Computed values

[r2SCAN+rVV10] dried amorphous SiO2 surface with strained, exposed Si and a free OH density of 1.4 nm⁻², C atom (in C6H16NSi; bonded to H, N and 2 C; one of 2 alike) of reacted SiH3(NiPr2) (split into C6H16NSi (on O) and H (on Si)), adsorption density 0.69 nm⁻² (remark: one small patch, and a learned potential made the glass; the surface is metastable, as it has a lower form; other products may be lower): bond length C-H = 1.09 Å, bond length C-N = 1.47 Å, bond length C-C = 1.53 Å, height above the adsorbate-free surface's top heavy atom = 2.1 Å
[r2SCAN+rVV10] dimerized Si(100) (2×1) with a monolayer of H, one on each dimer atom, C atom (in C5H5Ru; bonded to H, 2 C and Ru; one of 5 alike) of the adsorbed product of the step Si-H* + RuCp2 → Si-Ru(C5H5)* + CpH, adsorption density 0.85 nm⁻² (remark: the product may have lower forms): bond length C-H = 1.08 Å, shortest bond length C-C = 1.43 Å, longest bond length C-C = 1.44 Å, bond length C-Ru = 2.15 Å, height above the adsorbate-free surface's top heavy atom = 2.1 Å
[r2SCAN+rVV10] clean c-TaN(100) with a distorted structure, C atom (in C6H15NSi; bonded to 3 H and C; one of 4 alike) of reacted SiH3(NiPr2) (split into C6H16NSi (on N and Ta) and H (on Ta)), adsorption density 0.65 nm⁻² (remark: the thin slab distorts; the surface is metastable, as it has a lower form; other products may be lower): bond length C-H = 1.09 Å, bond length C-C = 1.53 Å, height above the adsorbate-free surface's top heavy atom = 3.7 Å
[r2SCAN+rVV10] pristine W(110), C atom (in C2H5O; bonded to 3 H and C) of reacted Si(OEt)4 (split into C6H15O3Si (on W) and C2H5O (on W)), adsorption density 0.88 nm⁻² (remark: other products may be lower): bond length C-H = 1.09 Å, bond length C-C = 1.51 Å, height above the adsorbate-free surface's top heavy atom = 3.8 Å
[r2SCAN+rVV10] (2×2)-O_hcp/Ru(0001) at θ_O = 0.25, C atom (in C8H13Pt; bonded to 3 H and C) of the adsorbed product of the step Pt(MeCp)Me3 → Pt(MeCp)Me2* + Me*, adsorption density 0.99 nm⁻² (remark: the product may have lower forms): bond length C-H = 1.09 Å, bond length C-C = 1.49 Å, height above the adsorbate-free surface's top heavy atom = 4.3 Å
[r2SCAN+rVV10] hydroxylated MgO(111) (13.1 bridging OH/nm²), C atom (in C5H5Mg; bonded to H, 2 C and Mg; one of 5 alike) of the adsorbed product of the step O-H* + MgCp2 → O-Mg(C5H5)* + CpH, adsorption density 1.09 nm⁻² (remark: the product may have lower forms): bond length C-H = 1.08 Å, shortest bond length C-C = 1.41 Å, longest bond length C-C = 1.42 Å, bond length C-Mg = 2.43 Å, height above the adsorbate-free surface's top heavy atom = 3.4 Å
[r2SCAN+rVV10] bare Ir(111), C atom (bonded to 3 H and S) of intact adsorbed MeSH, coverage 0.98 per nm²: bond length C-H = 1.09 Å, bond length C-S = 1.81 Å, height above the adsorbate-free surface's top heavy atom = 3.2 Å
[r2SCAN+rVV10] bare (001) surface of C54-TiSi2, C atom (bonded to 3 H and Si; one of 3 alike) of intact adsorbed SiMe3(NMe2), adsorption density 0.64 nm⁻² (remark: the thin slab distorts; the surface is metastable, as it has a lower form; a bond of the surface opens): bond length C-H = 1.09 Å, bond length C-Si = 1.88 Å, height above the adsorbate-free surface's top heavy atom = 5.3 Å
[r2SCAN+rVV10] β-Si3N4(0001) with 6.0 NH2 and 6.0 NH per nm², C atom (in C5H5Ru; bonded to H, 2 C and Ru; one of 5 alike) of the adsorbed product of the step N-H* + RuCp2 → N-Ru(C5H5)* + CpH, coverage 0.67 per nm² (remark: the product may have lower forms): bond length C-H = 1.08 Å, shortest bond length C-C = 1.43 Å, longest bond length C-C = 1.44 Å, bond length C-Ru = 2.09 Å, height above the adsorbate-free surface's top heavy atom = 3.1 Å
[r2SCAN+rVV10] pristine Rh(111), C atom (bonded to 2 H and 2 C) of intact adsorbed EtCOOH, adsorption density 1.01 nm⁻²: bond length C-H = 1.09 Å, shortest bond length C-C = 1.50 Å, longest bond length C-C = 1.52 Å, height above the adsorbate-free surface's top heavy atom = 4.5 Å
[r2SCAN+rVV10] clean (0001) face of Al2O3 in the alpha phase, C atom (bonded to 3 H and C) of intact adsorbed EtCOOH, adsorption density 0.73 nm⁻² (remark: at best metastable, as a reacted form is lower): bond length C-H = 1.09 Å, bond length C-C = 1.54 Å, height above the adsorbate-free surface's top heavy atom = 2.9 Å
[r2SCAN+rVV10] gaseous tris(acetylacetonato)iridium (Ir(acac)3), C atom (bonded to H and 2 C; one of 3 alike), gas phase, single molecule: bond length C-H = 1.08 Å, bond length C-C = 1.40 Å
[r2SCAN+rVV10] (-111)-oriented monoclinic ZrO2 after surface hydroxylation (4.5 × 10¹⁴ OH/cm² in bridging sites), C atom (in C6H13S; bonded to 2 H, C and S) of reacted HexSH (split into C6H13S (on Zr) and H (on O)), adsorption density 0.75 nm⁻² (remark: other products may be lower): bond length C-H = 1.09 Å, bond length C-C = 1.53 Å, bond length C-S = 1.83 Å, height above the adsorbate-free surface's top heavy atom = 2.3 Å
[r2SCAN+rVV10] pristine Al(111), C atom (in C2H5Zn; bonded to 2 H, C and Zn) of reacted ZnEt2 (split into C2H5Zn (on Al) and C2H5 (on Al)), adsorption density 0.91 nm⁻² (remark: other products may be lower): bond length C-H = 1.09 Å, bond length C-C = 1.53 Å, bond length C-Zn = 1.96 Å, height above the adsorbate-free surface's top heavy atom = 4.0 Å
[r2SCAN+rVV10] gaseous 1-isopropylcyclopentadiene (iPrCpH), C atom (bonded to 3 H and C; one of 2 alike), gas phase, single molecule: bond length C-H = 1.09 Å, bond length C-C = 1.52 Å
[r2SCAN+rVV10] pristine Ta(110), C atom (in C2H5O; bonded to 3 H and C) of reacted EtOH (split into C2H5O (on Ta) and H (on Ta)), adsorption density 0.81 nm⁻² (remark: other products may be lower): bond length C-H = 1.09 Å, bond length C-C = 1.50 Å, height above the adsorbate-free surface's top heavy atom = 3.5 Å